r²SCAN gives hexagonal TaMnSi (space group P-62m, hexagonal) a magnetic moment of 0.00 μ_B/atom.
HSE gives monoclinic RbCuTe3 (space group C2/c, monoclinic) a magnetic moment of 0.00 μ_B/atom.
r2SCAN+U predicts that spinel cadmium ferrite has a magnetic moment of 0.00 μ_B/atom.
HSE predicts that triclinic Ca3Al3N5 (space group P-1, triclinic) has a magnetic moment of 0.00 μ_B/atom.
r²SCAN gives tetragonal Sc2IrO6 (space group P42/mnm, tetragonal) a magnetic moment of 0.00 μ_B/atom.
r²SCAN predicts that NbMo (space group Pm-3m) has a magnetic moment of 0.00 μ_B/atom.
r²SCAN predicts that tetragonal Ba3In2O5F2 (space group I4/mmm, tetragonal) has a magnetic moment of 0.00 μ_B/atom.
r²SCAN gives orthorhombic Np2Ni3Si5 (space group Ibam, orthorhombic) a magnetic moment of 0.00 μ_B/atom.
r2SCAN0 gives monoclinic YPtF7 (space group P21, monoclinic) a magnetic moment of 0.00 μ_B/atom.
r²SCAN gives NaGd2Te3 (space group C2/m) a magnetic moment of 0.00 μ_B/atom.
r2SCAN+rVV10 gives P4S5 (space group P21) a magnetic moment of 0.00 μ_B/atom.
r²SCAN gives tetragonal Zr5Si2Bi (space group I4/mcm, tetragonal) a magnetic moment of 0.00 μ_B/atom.
r²SCAN predicts that rhombohedral ScInTe2 (space group R-3m, rhombohedral) has a magnetic moment of 0.00 μ_B/atom.
r²SCAN predicts that orthorhombic HfOsSi (space group Ima2, orthorhombic) has a magnetic moment of 0.00 μ_B/atom.
r2SCANh gives cubic Ba3SrO4 (space group Pm-3m, cubic) a magnetic moment of 0.00 μ_B/atom.
HSE gives Ru2Ge3 (space group Pbcn) a magnetic moment of 0.00 μ_B/atom.